First-principles data

bromellite (beryllium oxide), N(i) diffusion, path: the lowest for long-range travel, charge -1 by r²SCAN (remark: a rival form or path lies close; it may have changed its form; not checked against measurements) → hopping barrier for (001) biaxial strain of -2% 1.614 eV